## dissociation of adsorbed CH₃CH₂OH into adsorbed CH₃CHOH and H on CH₂CHCH₂-precovered Rh(111) (3.0 CH₂CHCH₂ per nm²), 1.01 nm² cell
harmonic transition-state theory on r2SCAN+rVV10//rev-vdW-DF2 results
remark: the same calculation in rev-vdW-DF2 missed its lab check on clean surfaces' barriers; any barrier to entering the layer is left out; the slab's lower magnetic state isn't used
log10 of the reaction probability per collision from the gas (300 °C, if the layer doesn't block it): -2.5

## reaction HCOOH* → HCOO* + H* on Ru(101̄5) precovered with 2.2 TMM per nm², 1.35 nm² cell, tmm: trimethylenemethane
harmonic transition-state theory on r2SCAN+rVV10//rev-vdW-DF2 results
remark: the same calculation in rev-vdW-DF2 missed its lab check on clean surfaces' barriers; the layer has a lower arrangement that the search missed; the barrier may be too high, as the path starts above the reactants' lowest state; counts from the reactant's rearranged layer; the top may be too high, as its layer is in a higher form than the reactant's; the search may have missed a lower arrangement of the layer; any barrier to entering the layer is left out
log10 of the reaction probability per collision from the gas (300 °C, if the layer doesn't block it): 0.0